Computed values

compound, space group, case, theory, remark, result, experiment
hexagonal BN, -, Ru substitutional on B (Ru_B), r2SCAN+rVV10 with HSE06 band edges, -, transition level below conduction band (-1/-2) 0.41 eV, -
rutile TiO2, P42/mnm, H on O's site, DD-RSH-CAM, further charges may be stable; this method failed its lab check on such levels, transition level below conduction band (+1/0) 0.75 eV, "TiO2 (phase not stated): defect level below the conduction band 20 meV (for H, shallow donor)"